DFT results

When a neutral Ta vacancy (site 2 of 4) in Ta5NbN6 in P-6 (36-atom cell) is calculated with DFT (PBE), the mean density of states in a window of roughly ±0.4 eV centred on EF is 0.197 states/eV per atom.

We ran DFT (r2SCAN) on Hg_Tl in BaMg2Tl in Fm-3m, cubic (1 of 8 replaced) and found that its mean density of states in a window of roughly ±0.4 eV centred on EF is 0.372 states/eV per atom.

We ran DFT (PBEsol) on neutral Vac_Ti (next to 1 C and 2 N) in CHfNTi3 in Amm2, orthorhombic (supercell of 24 atoms) and found that its mean density of states in a window of roughly ±0.4 eV centred on EF is 0.673 states/eV per atom.

When TiNbAlC in P-6m2 is calculated with LAK, the mean density of states in a window of roughly ±0.4 eV centred on EF is 0.316 states/eV per atom.

When neutral Vac_As in AsCNb2 MAX phase (supercell of 32 atoms) is calculated with DFT (r2SCAN), the mean density of states in a window of roughly ±0.4 eV centred on EF is 0.383 states/eV per atom.

We ran RPBE on neutral Vac_Ta in CNTaTi in R3m, rhombohedral (supercell of 28 atoms) and found that its mean density of states in a window of roughly ±0.4 eV centred on EF is 0.278 states/eV per atom.

We ran PBE+D3(BJ) on As_S (site 4 of 4) in Mo3ReS8 in Pmm2, orthorhombic (1 of 16 replaced) and found that its mean density of states in a window of roughly ±0.4 eV centred on EF is 0.283 states/eV per atom.

When Bi_Ti in a sheet of Se2Ti (doped with 8.33% bismuth) is calculated with DFT (PBE), the mean density of states in a window of roughly ±0.4 eV centred on EF is 0.244 states/eV per atom.

We ran DFT (PBE) on ordered Hf0.5Ti0.5 in C2/m, monoclinic and found that its mean density of states in a window of roughly ±0.4 eV centred on EF is 1.137 states/eV per atom.

We ran DFT (r2SCAN) on O substituting for F (1-fold site) in CdTiH3F3 in Pmmm (16.7% O) (remark: doubtful) and found that its mean density of states in a window of roughly ±0.4 eV centred on EF is 0.069 states/eV per atom.

When W substituting for Ti (site 1 of 2) in TaTiNb2C2 in P3m1 (16.7% W) is calculated with r²SCAN+rVV10, the mean density of states in a window of roughly ±0.4 eV centred on EF is 0.451 states/eV per atom.

We ran r²SCAN+rVV10 on MnFe5 in P-3m1 and found that its mean density of states in a window of roughly ±0.4 eV centred on EF is 0.728 states/eV per atom, its near-EF spin polarization is -62.83 % and its largest on-site spin moment is 3.501 Bohr magnetons.

We ran DFT (PBE) on PdSi8Ti4Zr3 in Pm, monoclinic and found that its mean density of states in a window of roughly ±0.4 eV centred on EF is 0.538 states/eV per atom.

We ran DFT (PBE) on the (010) facet of MnP-type GeNi (5.2 Å thick) and found that its mean density of states in a window of roughly ±0.4 eV centred on EF is 0.572 states/eV per atom.

When neutral Vac_Ir in AgIrSi2 in Pmn21, orthorhombic (supercell of 32 atoms) is calculated with DFT (PBEsol), the mean density of states in a window of roughly ±0.4 eV centred on EF is 0.318 states/eV per atom.

When LuPd3 in Pm-3m, cubic is calculated with vdW-DF-cx (remark: doubtful), the mean density of states in a window of roughly ±0.4 eV centred on EF is 0.484 states/eV per atom.

When neutral Vac_S (site 1 of 4) in ordered W0.75Mo0.25STe in Pm, monoclinic (supercell of 24 atoms) is calculated with DFT (PBEsol), the mean density of states in a window of roughly ±0.4 eV centred on EF is 0.335 states/eV per atom.

When O_N in CNNbTa in P3m1, trigonal (25% O-doped, under -0.5% (0001) epitaxial strain) is calculated with PBE+rVV10L, the mean density of states in a window of roughly ±0.4 eV centred on EF is 0.367 states/eV per atom.

When CNNbW in Pmma, orthorhombic is calculated with DFT (PBE), the mean density of states in a window of roughly ±0.4 eV centred on EF is 0.248 states/eV per atom.

We ran DFT (PBEsol) on Rb2PdAgF6 in I4/mmm and found that its mean density of states in a window of roughly ±0.4 eV centred on EF is 0.286 states/eV per atom.

When AlCMnSc2 in P4/mmm, tetragonal is calculated with DFT (r2SCAN), the mean density of states in a window of roughly ±0.4 eV centred on EF is 0.358 states/eV per atom.

When GaIn2Te3 in Immm, orthorhombic is calculated with DFT-LDA, the mean density of states in a window of roughly ±0.4 eV centred on EF is 0.396 states/eV per atom.

We ran DFT (PBEsol) on a neutral Zr vacancy in HfZrMo4 in F-43m (24-atom cell) and found that its mean density of states in a window of roughly ±0.4 eV centred on EF is 0.789 states/eV per atom.

When Ag_Ru in Al2NiRu in P4/mmm, tetragonal (1 of 8 replaced) is calculated with DFT (PBE), the mean density of states in a window of roughly ±0.4 eV centred on EF is 0.355 states/eV per atom.

When Si2CGe in R3m is calculated with DFT (PBEsol), the mean density of states in a window of roughly ±0.4 eV centred on EF is 0.218 states/eV per atom.

When neutral Vac_Mg in half-Heusler AuMgSn (supercell of 24 atoms) is calculated with DFT (PBEsol) (remark: doubtful), the mean density of states in a window of roughly ±0.4 eV centred on EF is 0.375 states/eV per atom.

When IrAl5Cu in P-6m2 is calculated with DFT (PBE), the mean density of states in a window of roughly ±0.4 eV centred on EF is 0.405 states/eV per atom.

When neutral Vac_Mo (site 2 of 2) in MoN in P63/mmc, hexagonal (supercell of 32 atoms) is calculated with DFT (PBEsol) (remark: doubtful: the average over energy may be far from the value at the Fermi level itself, and can even change the other way), the mean density of states in a window of roughly ±0.4 eV centred on EF is 0.394 states/eV per atom.

When Ge2NbTi in Amm2, orthorhombic is calculated with DFT (PBEsol), the mean density of states in a window of roughly ±0.4 eV centred on EF is 0.597 states/eV per atom.

When Ru substituting for Fe (next to 4 Fe and 8 Pt) in Fe5Pt2Ni3 in P4/mmm (20% Ru) is calculated with DFT (PBEsol), the mean density of states in a window of roughly ±0.4 eV centred on EF is 0.985 states/eV per atom, the near-EF spin polarization is -37.22 %, the total spin moment ms of the cell is 12.82 Bohr magnetons and the largest on-site spin moment is 2.706 Bohr magnetons.

When neutral Vac_W in NbSSe3W in P3m1, trigonal (supercell of 24 atoms) is calculated with GFN1-xTB (tight binding), the mean density of states in a window of roughly ±0.4 eV centred on EF is 0.882 states/eV per atom.

We ran optB88-vdW on B2 NiAl in Pm-3m and found that its mean density of states in a window of roughly ±0.4 eV centred on EF is 0.435 states/eV per atom.